{"formula": "K3Tl5Br8", "sg": "R-3m", "xc": "r2SCAN+rVV10", "vibrational free energy F_vib at T = 50 K [meV/atom]": 10, "vibrational free energy F_vib at T = 100 K [meV/atom]": -2, "vibrational free energy F_vib at T = 200 K [meV/atom]": -42, "vibrational free energy F_vib at T = 298 K [meV/atom]": -94, "vibrational free energy F_vib at T = 600 K [meV/atom]": -298, "vibrational free energy F_vib at T = 1000 K [meV/atom]": -628}
{"formula": "Ni2AuSn4", "sg": "#166", "xc": "DFT-r2SCAN", "free-carrier plasma frequency [eV]": 5.8, "v_F,rms [×10⁶ m/s]": 0.84, "N(E_F) for both spins [per eV per atom]": 0.36, "total e–ph coupling constant": 0.28, "transport electron-phonon coupling constant": 0.29, "phonon energy at which the cumulative transport electron-phonon coupling reaches half its total [meV]": 14}
{"formula": "Ba2TaAs3", "sg": "#63", "case": "600 K", "xc": "r2SCAN+rVV10", "remark": "metallic, and in good metals electrons carry most of the heat; the lattice part leaves out scattering by electrons, so may be too high", "a-axis phonon thermal conductivity κ_ph [W/mK]": 1.1, "b-axis lattice thermal conductivity [W/mK]": 1.0, "c-axis lattice thermal conductivity [W/mK]": 1.6}
{"formula": "WGe2", "sg": "#62", "case": "600 K", "xc": "DFT-r2SCAN", "remark": "metallic, and in good metals electrons carry most of the heat; by r2SCAN, their part is 20 W/(m K) at 300 K; the lattice part leaves out scattering by electrons, so may be too high", "a-axis lattice thermal conductivity of a single 100 nm grain [W/mK]": 5.0, "lattice contribution to the thermal conductivity along b within one grain of size 100 nm [W/mK]": 7.5, "c-axis κ_ph within one 100 nm crystallite [W/mK]": 6.0}
{"formula": "Mg2Sn2AsP3", "sg": "#5", "case": "electrons", "xc": "HSE06 with spin–orbit coupling", "thermoelectric power at 900 K and a carrier density of 1e+18 cm⁻³ [uV/K]": -501, "thermoelectric power at 900 K and a carrier density of 1e+19 cm⁻³ [uV/K]": -322, "thermoelectric power at 900 K and a carrier density of 1e+20 cm⁻³ [uV/K]": -221, "thermoelectric power at 900 K and a carrier density of 1e+21 cm⁻³ [uV/K]": -140}
{"formula": "HfP2S8", "sg": "#118", "xc": "r2SCAN+rVV10", "highest phonon frequency ω_max [cm-1]": 666, "highest long-wavelength LO phonon frequency ω_LO [cm-1]": 665, "mean phonon frequency [cm-1]": 269, "Debye temperature from the first moment of the phonon density of states [K]": 516, "widest gap in the phonon density of states [cm-1]": 70, "energy of zero-point lattice vibrations [meV/atom]": 50.0}
{"formula": "Ba2AgSi3", "sg": "#70", "case": "electrons", "xc": "r2SCAN with spin–orbit coupling", "remark": "The undoped crystal's own electrons and holes change the coefficient by 10 μV/K or more up to 10¹⁹ per cm³ at 300 K, up to 10²⁰ at 600 K and up to 10²⁰ at 900 K, and the second set's often at heavier doping and lower temperature too. Those values hang on the gap, and on giving electrons and holes the same relaxation time. r2SCAN usually makes a gap too narrow. HSE06 gives these bands a gap of 0.17 eV", "thermoelectric power at 900 K and a carrier density of 1e+18 cm⁻³ [uV/K]": -70, "thermoelectric power at 900 K and a carrier density of 1e+19 cm⁻³ [uV/K]": -74, "thermoelectric power at 900 K and a carrier density of 1e+20 cm⁻³ [uV/K]": -105, "thermoelectric power at 900 K and a carrier density of 1e+21 cm⁻³ [uV/K]": -131}
{"formula": "cubic pyrochlore Y2Ge2O7", "case": "600 K", "xc": "DFT-r2SCAN", "lattice heat conductivity [W/mK]": 4.0, "lattice thermal conductivity κ_pure of isotopically pure material [W/mK]": 4.0, "κ_L at 100 nm grain size [W/mK]": 3.0, "lattice thermal diffusivity (D_lat) [mm²/s]": 1.2, "C_V [MJ/(m³ K)]": 3.44, "anharmonic linewidth/frequency (heat-capacity-weighted, %)": 4.9}
{"formula": "Li2SiF6", "sg": "#150", "case": "electrons", "xc": "HSE06 with spin–orbit coupling", "highest power factor normalised by the relaxation time at 300 K [×10¹⁰ W/(m K² s)]": 3.4, "highest power factor normalised by the relaxation time at 600 K [×10¹⁰ W/(m K² s)]": 9.8, "highest power factor normalised by the relaxation time at 900 K [×10¹⁰ W/(m K² s)]": 19}
{"formula": "BaS2", "sg": "I4/mcm", "case": "at 300 K", "xc": "r2SCAN+rVV10", "third- to second-order force ratio F_3/F_2 in percent at classical thermal displacements": 22, "4ph percentage of the scattering rate of heat-carrying modes": 9, "percentage contribution of tunneling to thermal conductivity": 3}
{"formula": "SnGe2F6", "sg": "C2/c", "case": "holes", "xc": "r2SCAN with spin–orbit coupling", "highest power factor normalised by the relaxation time at 300 K [×10¹⁰ W/(m K² s)]": 13, "highest power factor normalised by the relaxation time at 600 K [×10¹⁰ W/(m K² s)]": 22, "highest power factor normalised by the relaxation time at 900 K [×10¹⁰ W/(m K² s)]": 25}
{"formula": "LiAg3Ru2O6", "sg": "#12", "case": "600 K", "xc": "DFT-r2SCAN", "upper cut-off frequency enclosing 50% of the integrated spectral thermal conductivity κ(ω) for 100 nm grains [cm-1]": 68, "upper cut-off frequency enclosing 90% of the integrated spectral thermal conductivity κ(ω) for 100 nm grains [cm-1]": 199}